Calculated properties

Calculations on H3PO4(aq) cleavage of Si-O in Si(CH2OH)(OH)2-OSiH3, a model cluster for a low-k film or a monolayer of silane (3 extra explicit H2O, [etchant] = 1 M, associative pathway) with r2SCAN-D4/SMD//B3LYP-D4 (remark: this method missed its lab check) yield a largest free energy barrier at 25 °C measured from the reactants or any preceding minimum of 57.3 kJ/mol and a log10(k_Eyring/s⁻¹) per bond at 25 °C with 1 mol/L etchant of 2.8.

Calculations on Cl-precovered Ru(0001) (5.9 Cl per nm²) with adsorbed CH3CHI (cell cross-section 1.02 nm^2) with rev-vdW-DF2 yield a minimum adsorbate–surface C–Ru distance of 2.09 Å, a minimum adsorbate–surface I–Ru distance of 2.70 Å, a r(C–H) within the adsorbate of 1.10 Å, a C-C bond length of the adsorbed species of 1.50 Å and a r(C–I) within the adsorbate of 2.37 Å.

Calculations on an O atom (of a hydroxyl; neighbours In at 2.17 Å (which has 6 O), In at 2.19 Å (6 O), In at 2.24 Å (6 O); H at 1.013 Å; 1.01 Å from the defect) at interstitial H (charge +1; as a hydroxyl; nearest metals In at 2.4 Å, In at 2.6 Å, In at 2.7 Å, In at 2.7 Å and Ga at 2.9 Å) in amorphous indium-gallium oxide (2:1 In:Ga) (1 eV smearing, energy calibration from the experimental ZnO peak position) with r2SCAN with a full core hole (remark: such values missed their lab check; a learned potential made the glass) yield a photon energy at which the O K-edge absorption cross section first reaches 0.25 Mb of 533.28 eV, a center of mass of the O K-edge XAS spectrum between 528 and 548 eV of 539.54 eV, an energy position of peak 1 of 4 in the O K-edge X-ray absorption near-edge structure of 534.5 eV, a hν at the 2nd of 4 O K-edge absorption maxima of 538.1 eV, an energy of the 3rd of 4 peaks in the O K-edge XAS spectrum of 540.1 eV and an O K-edge XANES peak energy (peak 4 of 4) of 546.8 eV.

Calculations on gaseous AsO(OH) (name: hydroxooxoarsenic) with binary-encounter-Bethe (BEB) theory on Hartree-Fock orbitals with an ωB97M-V threshold (remark: this method missed its lab check) yield a maximum of the total ionization cross section σ_ion(E) for electron collisions of 6.22 Å².

Calculations on Cu on Ti's site in Pb2ZrTiO6 [R3m] with HSE06 (remark: less sure for a partly filled d or f shell; the host's gap is unsure; this method missed its lab check) yield a (+1/-1) charge transition level above the VBM of 0.29 eV and a (+1/-1) charge transition level below the CBM of 3.63 eV.

With LAK on r2SCAN geometries, we obtain for an O atom (bonded to 2 In and 2 Zn; 3.07 Å from the defect) at interstitial H (charge +1; as a hydroxyl; nearest metals Ga at 2.2 Å, Zn at 2.4 Å, Zn at 2.6 Å, Ga at 2.9 Å and In at 2.9 Å) in amorphous In-Ga-Zn oxide (In:Ga:Zn = 2:1:3) (remark: such values missed their lab check; a learned potential made the glass; the sign means little, as η is near 1) a ¹⁷O quadrupolar coupling constant C_Q of -2.24 MHz.

Calculations on the etch step (*Ge)(*GeF)GeF2 + HF(g) → (*GeF)GeF3 + *GeH (HF breaking the Ge-Ge back bond; once the site has reacted with 1 F2) on F/Ge(110) at a coverage of one F on every top-layer Ge atom (supercell cross-section 1.36 nm²) with transition-state theory on RPBE//r2SCAN+rVV10 (remark: r2SCAN+rVV10 missed its lab check on barriers) yield a log10 of the reaction rate per free site in s⁻¹ from the gas phase at 1 Torr and 25 °C of -14.6, a log10 of the reaction rate per free site in s⁻¹ from the gas phase at 1 Torr and 250 °C of -7.4 and a log10 of the reaction rate per free site in s⁻¹ from the gas phase at 1 Torr and 600 °C of -3.4.

With r2SCAN, we obtain for an O atom (bonded to 4 Zn; 2.90 Å from the defect) at an O vacancy holding one H (charge -1; as H on metal; the missing O was bonded to 1 Ga and 3 Zn; nearest metals Ga at 1.7 Å, Zn at 1.8 Å, Zn at 2.3 Å, Zn at 2.6 Å and Zn at 3.1 Å) in amorphous gallium-zinc oxide (1:5 Ga:Zn) (remark: not checked against measurements; a learned potential made the glass; it may ionize in a larger cell; metals trap two of the electrons, and in HSE06 such forms are almost never as stable as charge +1; without the cell's charged background, about 0.2 eV higher per unit of positive charge; with the core hole its sign may differ) an O 1s XPS binding energy shift (initial-state approximation) referenced to the mean of all O sites in the defect-free film of -0.09 eV and a change in the atom's initial-state O 1s binding energy on introducing the defect of -0.16 eV.

Calculations on a random distribution of Mg on the Ir sublattice of Ir [Fm-3m, #225] (12.0 defects per 100 lattice sites, static lattice, directionally averaged) with LDA + Kubo-Greenwood on PBEsol geometries (remark: spin-orbit coupling, which is left out, would probably raise it) yield a residual electrical resistivity of 52.6 μΩ·cm and a residual resistivity per unit defect concentration of 4.4 μΩ cm per % of sites.

Calculations on an In atom (neighbours O at 2.06, 2.06, 2.19 and 2.20 Å; nearest metal Zn at 2.73 Å; 1.78 Å from the defect) with the most spin in its sphere at an O vacancy with one H 2.6 Å away (charge 0; as H on metal; the missing O was bonded to 3 In and 1 Zn; the metals nearest to the vacant site are In at 1.8 Å, Zn at 1.9 Å, In at 2.2 Å, In at 2.7 Å and In at 3.4 Å) in amorphous indium-zinc oxide (2:1 In:Zn) with LAK on r2SCAN geometries (remark: not checked against measurements; a learned potential made the glass; the structure isn't a minimum in HSE06; it may ionize in a larger cell; the isotropic part lacks core polarization; this form is never the stable one in HSE06) yield a ¹¹⁵In isotropic hyperfine coupling constant of 1832 MHz, a principal ¹¹⁵In hyperfine coupling constant of least magnitude of 1730 MHz, a ¹¹⁵In hyperfine coupling tensor principal component (intermediate in magnitude) of 1735 MHz and a strongest principal hyperfine coupling to the indium-115 nucleus of 2031 MHz.

Calculations on Be on In's site next to P on In's site in zinc-blende InP [F-43m] (charge -1, atom: Be with 4 P at 2.22 Å, part of the defect) with HSE06 ΔSCF on r2SCAN geometries (remark: such values missed their lab check, which had only other elements; one k-point can split like atoms by about 0.3 eV) yield a Be 1s binding energy minus that of beryllium substituting for indium in charge state -1 of -0.20 eV.

With rev-vdW-DF2//r2SCAN+rVV10, we obtain for the reaction O-H* + SiH3(NiPr2) → O-SiH3* + HNiPr2 (first ligand exchange) on bixbyite Y2O3(111) with a bridging hydroxyl coverage of 3.1 OH/nm² (periodic surface cell, 1.94 nm²) (remark: not checked against measurements) an adsorption energy prior to reaction, negative for binding of -1.05 eV, a reaction energy ΔE, separated reactants → separated products of 0.01 eV, an energy of reaction from isolated reactants to isolated products, at the best site identified of -0.92 eV, a reaction energy to the adsorbed product state, referenced to the separated reactants, before desorption of -0.72 eV and a product desorption energy of 0.72 eV.

Calculations on an O atom (bonded to 2 In, 1 Ga and 1 Zn; to 1 In, 1 Ga and 1 Zn without the defect; 3.47 Å from the defect) at interstitial H (charge +1; as a hydroxyl; nearest metals In at 2.5 Å, Zn at 2.5 Å, Zn at 2.8 Å, In at 2.9 Å and In at 3.0 Å) in amorphous multicomponent oxide with In, Ga and Zn cations in a mole ratio of 3:2:1 with r2SCAN (remark: such values missed their lab check; a learned potential made the glass) yield a ¹⁷O quadrupolar coupling constant C_Q of 3.10 MHz and a quadrupolar asymmetry parameter ηQ of 0.74.

Calculations on an O atom (neighbours Ga at 1.82 Å (which has 5 O), Ga at 1.89 Å (5 O), Ga at 1.92 Å (5 O)) in amorphous indium-gallium oxide (1:5 In:Ga) (defect-free, melt-quenched sample 7, broadened by 1 eV, energy scale aligned to the experimental peak of ZnO) with r2SCAN with half a core hole (remark: such values missed their lab check; a learned potential made the glass) yield a photon energy at which the O K-edge absorption cross section first reaches 0.25 Mb of 532.59 eV, a center of mass of the O K-edge XAS spectrum between 528 and 548 eV of 540.20 eV, an energy position of peak 1 of 3 in the O K-edge X-ray absorption near-edge structure of 534.6 eV, a hν at the 2nd of 3 O K-edge absorption maxima of 538.7 eV and an energy of the 3rd of 3 peaks in the O K-edge XAS spectrum of 541.8 eV.

Calculations on F⁻-induced Si–Ge bond scission in the SiGe model cluster Si(GeH3)(OH)2-GeH3 in water (6 extra explicit H2O, [etchant] = 1 M, associative pathway) with ωB97M-V/SMD//B3LYP-D4 (remark: this method missed its lab check; ωB97M-V's barriers for Ge and SiGe are far above those from measured etch rates) yield a gas-phase electronic contribution to the activation free energy at 25 °C of -124.8 kJ/mol, a contribution of implicit solvation to the free energy of activation at 25 °C of 83.9 kJ/mol, a contribution of the zero-point energy change to the free energy of activation at 25 °C of 11.1 kJ/mol, a thermal contribution to the activation enthalpy (excluding zero-point energy) at 25 °C of -1.9 kJ/mol and an entropic component of the activation free energy (−TΔS, 25 °C) of 60.5 kJ/mol.

With r2SCAN, we obtain for an O atom (bonded to 2 Ga; 2.51 Å from the defect) at interstitial H (charge -1; as H on metal; nearest metals Ga at 1.6 Å, Ga at 2.5 Å, Ga at 2.9 Å, Ga at 3.0 Å and Ga at 3.2 Å) in amorphous gallium-zinc oxide (2:1 Ga:Zn) (remark: not checked against measurements; a learned potential made the glass; usually not the lowest form at this charge; without the cell's charged background, about 0.2 eV higher per unit of positive charge; with the core hole its sign may differ) an O 1s XPS binding energy shift (initial-state approximation) referenced to the mean of all O sites in the defect-free film of -1.05 eV and a change in the atom's initial-state O 1s binding energy on introducing the defect of -0.21 eV.

With HISS + one-dimensional multiphonon theory with HSE06 coupling, we obtain for the C–Cl complex (C_Si–Cl_C) in 4H-SiC [P63mc, #186] (hk configuration, C(h) and Si(k) sites, total magnetic moment 0 μ_B for q = +1 and 1 μ_B for q = 0) (remark: near or past the s-wave limit, so it only shows fast capture; such values missed their lab check badly, and real capture can be far faster) a direct multiphonon electron capture cross-section at 300 K, charge state +1 of 5.3e-13 cm².

Calculations on a substrate-free ZrO2 film with a thickness of 4 cation layers, cut parallel to the (011) plane of the polar Pca21 crystal (3 adsorbed H2O per face in a 38 Å² cell, negative face given 1 H⁺ taken from the positive face, polar direction c) with HSE06 on r2SCAN+rVV10 geometries (remark: not checked against measurements) yield a surface energy (mean of both faces, relative to the crystal and free H2O at 0 K) of -0.1 J/m² and a relative energy (references: bulk monoclinic P21/c and free H2O, 0 K) of 7.2 meV per cation.

Calculations on Si replacing O in zinc indium gallium oxide ZnInGaO4 [R3m, #160] (Si_O in an ordered model, O site with 1 Zn / 3 In nearest neighbours, defect charge +4, Si displaced from the lattice site, interstitial-plus-vacancy-like, phonon–free-carrier scattering omitted, 1×10²⁰ cm⁻³) with PBEsol (partly with r2SCAN force constants) + T-matrix and Boltzmann transport (remark: the same calculation in r2SCAN missed its lab check on dopants that give free carriers; the defect's scattering is probably a little low; the real, disordered material conducts heat much less well; rough, as an atom is too loosely held to be harmonic) yield a phonon thermal conductivity normal to the c-axis at 300 K of 11.5 W/m-K and a κph(300 K) along c of 9.13 W/m-K.

Calculations on a C atom (in a molecule with no bond to the surface; bonded to 3 H and O) of intact adsorbed Hf(MeCp)2Me(OMe) on hydroxylated α-Al2O3(0001), with 15.3 bridging OH per nm² (coverage 0.73 per nm²) with HSE06 ΔSCF on r2SCAN+rVV10 geometries (remark: its lab check passed, but had no case like this) yield a C 1s binding energy (referenced to the vacuum level of the adsorbate-free surface, calibrated to one measured line) of 290.58 eV.

Calculations on antipolar orthorhombic (Pbca) HfO2 with Y on 6.25% of the cation sites and compensating vacancies on 1.56% of the O sites (clamped to the polar phase's (111) plane at +2% biaxial strain, in its own lowest orientation, one quasi-random Hf30Y2O63 cell) with HSE06 on r2SCAN+rVV10 geometries (remark: not checked against measurements) yield a computed energy gap (counting any defect levels) of 5.6 eV.

Calculations on a shorted capacitor of polar (Pca21) Hf0.5Zr0.5O2 (001) between Mo(110) electrodes (8 cation planes thick, ordered alloy, bcc Mo strained to fit the film, abrupt single-domain model, polarization counted from cubic fluorite, with Ti in place of all the outermost cations at its top interface, polarized toward the top interface) with PBEsol on r2SCAN+rVV10 geometries (remark: not checked against measurements) yield a Φn(top interface) − Φn(stoichiometric top interface) of 0.63 eV.

Calculations on V_As-mediated Se_As diffusion in CuAu-I ordered InGaAs2 [P-4m2, #115] (an ordered alloy, path: the lowest for long-range travel within one plane, charge +2) with r2SCAN (remark: the pair may not be bound; a rival form or path lies close; not checked against measurements) yield an activation energy for migration under hydrostatic strain, volume change -1.5% of 2.504 eV, an activation energy for migration under hydrostatic strain, volume change +1.5% of 2.385 eV, an Em at -2% biaxial (001) in-plane strain of 2.723 eV, an Em at +2% biaxial (001) in-plane strain of 2.148 eV, a migration energy at -1% strain under uniaxial stress along [100] of the tetragonal cell, most favorable orientation of 2.550 eV and a migration energy at +1% strain under uniaxial stress along [100] of the tetragonal cell, most favorable orientation of 2.412 eV.

With G0W0@ωB97X-D3(BJ)//ωB97X-D3(BJ), we obtain for gaseous SnMe(OMe) (name: methoxo(methyl)tin) (remark: not checked against measurements) a negative of the energy of occupied level 8 relative to vacuum, counted from the highest, degenerate levels grouped of 16.1 eV, a negative of the energy of occupied level 9 relative to vacuum, counted from the highest, degenerate levels grouped of 21.6 eV, a negative of the energy of occupied level 10 relative to vacuum, counted from the highest, degenerate levels grouped of 22.0 eV and a negative of the energy of occupied level 11 relative to vacuum, counted from the highest, degenerate levels grouped of 29.7 eV.

With RPBE, we obtain for C diffusion along the coincidence interface of Cu(111) with bcc Ta(110) (14:10 lattice match, 10.2° rotation, strains of 3.1% and -2.7% in Ta) (remark: the same calculation in r2SCAN missed its lab check; an idealized interface) an energy difference between substitutional C and the most stable state of C there of 0.42 eV.

With r2SCAN on r2SCAN+rVV10 geometries, we obtain for intact adsorbed AlMe2Cl on (0001) surface of β-Si3N4 with 6.0 F/nm² and 6.0 NH/nm² (adsorbate coverage of 0.67 per nm²) a change in vacuum level on adsorption (after minus before) of 0.29 eV.

Calculations on (111) cleavage with Ru replacing Cu atoms at the fracture plane in Cu [Fm-3m, #225] (ruthenium sheet concentration 18.09/nm², equivalent to 1 in each primitive planar cell, neutral supercell, split at an interlayer distance of 2.06 Å) with r2SCAN yield a max. atomic magnetic moment (rigid opening displacement δ = 0.45 Å) of 0.48 Bohr magnetons, a max. atomic magnetic moment (rigid opening displacement δ = 0.65 Å) of 0.51 Bohr magnetons, a max. atomic magnetic moment (rigid opening displacement δ = 0.9 Å) of 0.55 Bohr magnetons, a max. atomic magnetic moment (rigid opening displacement δ = 1.4 Å) of 0.61 Bohr magnetons, a max. atomic magnetic moment (rigid opening displacement δ = 2.2 Å) of 0.63 Bohr magnetons and a max. atomic magnetic moment (rigid cleavage, fully separated) of 0.61 Bohr magnetons.

Calculations on P replacing Se in 2H-WSe2 [P63/mmc, #194] (2H polytype, at the measured lattice, charge 0, C3v symmetry, local vibrational mode: the 2nd highest of 2, mainly a stretch of W-P, degenerate) with r2SCAN yield a mode kinetic energy fraction on the defect P of 0.88, a fractional contribution to the mode kinetic energy from a W neighbour 2.40 Å away from the P of the defect of 0.09 and an angle of the mode eigenvector to the crystallographic c axis at the defect's phosphorus atom of 72 deg.

Calculations on a metal with a share of the trapped electrons at an O vacancy (charge 0) in amorphous multicomponent oxide with In, Ga and Zn cations in a mole ratio of 2:1:2 with LAK ΔSCF on r2SCAN geometries (remark: not checked against measurements; a learned potential made the glass; some sites may ionize in a larger cell; some sites include a lasting rearrangement of the glass) yield an avg. ΔBE(Zn 2p) (12 Zn sites, vs. mean Zn BE of the defect-free film) of 0.05 eV, a lowest Zn 2p binding energy shift among 12 Zn sites with respect to the Zn average in the defect-free film of -0.36 eV, a Zn 2p BE shift vs. the defect-free film's Zn mean (highest of 12 sites occupied by Zn) of 0.48 eV and a 1-standard-deviation spread of the Zn 2p XPS chemical shift over the 12 sites at which that atom is zinc of 0.26 eV.

Calculations on an O atom (in Cl2MoO2; bonded to Mo, and to Ga of the surface) of reacted MoO2Cl2 (turned into Cl2FMoO2 (with F from the slab, on F and Ga)) on GaN(10-10), with one F on each top Ga and one H on each top N (adsorbate coverage of 1.01 per nm²) with r2SCAN+rVV10 (remark: other products may be lower) yield a bond length d(O-Mo) of 1.83 Å, a d(O–Ga_surf) of 1.83 Å and a height h above the top non-H atom of the adsorbate-free slab of 0.1 Å.

With LAK on r2SCAN geometries, we obtain for a Zn atom (bonded to 4 O; 3.47 Å from the defect) at an O vacancy with one H 4.2 Å away (charge +1; as H on metal; the missing O was bonded to 3 In and 1 Zn; the metals nearest to the vacant site are In at 2.0 Å, In at 2.3 Å, In at 2.5 Å, Zn at 2.6 Å and Zn at 2.6 Å) in amorphous indium-zinc oxide (1:1 In:Zn) (remark: such values missed their lab check; a learned potential made the glass) a ⁶⁷Zn quadrupolar coupling constant C_Q of 22.5 MHz.

Calculations on polar orthorhombic (Pca21) HfO2 with Ba on 6.25% of the cation sites and compensating vacancies on 3.12% of the O sites ((111) epitaxial film, biaxial strain of 0%, alloy modelled by one Hf30Ba2O62 SQS, spatially uniform switching by oxygen transit through the metal planes, via Pbcm) with r2SCAN+rVV10 (remark: this method missed its lab check; real films switch at far lower fields) yield an intrinsic Ec from the steepest slope of the path (forward) of 19.8 MV/cm and an intrinsic coercive field for backward switching, from the steepest slope of the energy path of 17.4 MV/cm.